Simulation summary

C2CdNiO6 (R-3); PBEsol; largest local spin magnetic moment μ_spin 1.595 μ_B
ordered TiI2.5Br0.5 (Cm); r2SCAN+rVV10; largest local spin magnetic moment μ_spin 0.951 μ_B
FeCuS3 (R-3); HSEsol; largest local spin magnetic moment μ_spin 2.072 μ_B
RuAgF6 (R-3); r²SCAN; largest local spin magnetic moment μ_spin 2.101 μ_B
VSn2S4Se2 (Cm), spins ferromagnetic; HSE06+D3(BJ); largest local spin magnetic moment μ_spin 1.180 μ_B
Fe7GaN2 (P4/mmm); HSE06; largest local spin magnetic moment μ_spin 3.031 μ_B
Mn6STe5 (R3), uniaxial strain ∥ [11-20]: +0.8%; r²SCAN; largest local spin magnetic moment μ_spin 4.398 μ_B; energy difference ΔE with respect to the unstrained lattice 0.317 meV per atom; σ_uniaxial (tensile > 0) 0.549 GPa
Cl4O2PuRb2 (C2/m); PBEsol+U; largest local spin magnetic moment μ_spin 2.358 μ_B